Computed values

InAs in #156, As$_{In}^{0}$ center, 36-atom cell / DFT (PBEsol) (remark: doubtful) / total spin moment per cell 0.246 μB / maximum spin magnetic moment on a single atom 0.021 μB
B2 HfCo(110) in #221, 6.6 Å film / DFT (PBEsol) (remark: doubtful) / mean density of states in a window of roughly ±0.2 eV centred on E$_{F}$ 0.659 states/eV per atom / maximum spin magnetic moment on a single atom 0.000 μB
CdGeCl$_{6}$, 2D form / DFT (PBE) / EA 4.94 eV
theta-Al$_{2}$O$_{3}$ in #12, O$_{i}^{0}$ center, 30-atom cell, O-rich / DFT-LDA (remark: doubtful: it includes the strain energy of another functional's geometry) / defect formation enthalpy ΔH$_{f}$ 1.58 eV
Ti3SnO8 in C222 / DFT (PBE) / B$_{0}$ 171 GPa
AlBN$_{2}$ in #115, V$_{Al}^{0}$ center, 64-atom cell / DFT (PBEsol) / computed maximum bandgap in the neighbourhood of the Fermi energy 2.340 eV / computed gap between the highest occupied and lowest unoccupied levels 0.000 eV
Ti$_{2}$Nb$_{3}$CN$_{4}$ in #71 / DFT (PBEsol) / volume per atom 10.1 A^3/atom
Sc$_{2}$In$_{2}$AlN$_{5}$ in #12, V$_{In}^{0}$ center, 30-atom cell, from the pure elements / r2SCAN meta-GGA / defect formation enthalpy ΔH$_{f}$ 4.80 eV
fcc Ac(110), 5.9 Å film / r2SCAN meta-GGA / surface energy γ 0.74 J/m²
Hg$_{2}$MgSeTe$_{2}$(100) in #119, 9.2 Å film / HSE06 hybrid DFT / EA 4.27 eV
WGeSi(110) in #107, 9.2 Å film / DFT (PBE) / mean density of states in a window of roughly ±0.2 eV centred on E$_{F}$ 0.590 states/eV per atom
fcc Ir / r2SCAN meta-GGA / unit-cell parameter a 3.853 Å / mass density 22.31 g/cm^3 / mean nearest-neighbour (NN) spacing 2.725 Å / minimum interatomic distance 2.725 Å; vs measured: a = 3.839 Å (293 K), density = 22.5 g/cm³ (fcc, 293 K)